Computed values

Formula	Case	Functional	Remark	Result
bare Ta(110)	ordered monolayer of the alkyne C6H10 (R-C≡CH → RCC* + ½ H2, R = butyl), 4.35 molecules per nm², 1 per cell	optB88-vdW on rev-vdW-DF2 geometries	this kind of calculation missed its lab check; such changes were mostly too negative; noisy by about 0.05 eV	overlayer-induced change in work function ΔW -0.93 eV
bare Ir(111)	ordered monolayer of the phosphonic acid C18H39O3P (R-PO(OH)2 → RPO3H* + ½ H2, R = octadecyl), 5.24 molecules per nm², 1 per cell	r2SCAN+rVV10 on rev-vdW-DF2 geometries	not checked against measurements	WF of the uncoated surface 5.64 eV
Al-terminated θ-CuAl₂(001)/TiN(001) coincidence interface with Co on the Al site	one solute atom per 0.72 nm², with TiN strained 0.3% and 0.3% to fit a 1:4 surface-cell match at 0° rotation	RPBE	not checked against measurements; an idealized interface, with no sites tried inside the TiN	solute binding energy at the most stable site relative to a substitutional site in bulk CuAl₂, negative if bound -0.91 eV
amorphous In-Ga-Zn oxide (In:Ga:Zn = 5:1:3)	Zn atom (bonded to 4 O; to 5 O without the defect; 2.51 Å from the defect) at an O vacancy (charge +2; the missing O was bonded to 2 In and 2 Zn; nearest metals In at 2.3 Å, In at 2.5 Å, Zn at 2.5 Å, Zn at 2.7 Å and Zn at 2.8 Å)	HSE06 on r2SCAN geometries	such values missed their lab check; a learned potential made the glass; includes a lasting rearrangement of the glass	⁶⁷Zn quadrupole coupling constant (C_Q) 20.2 MHz